First-principles data

compound  case  functional  remark  standard deviation over sites of the vertical charge transition level above the VBM, charge +1 to +2 [eV]
a-La40O60  Se_O  HSE06  this method missed its lab check; a learned potential made the glass; often inside a band  0.10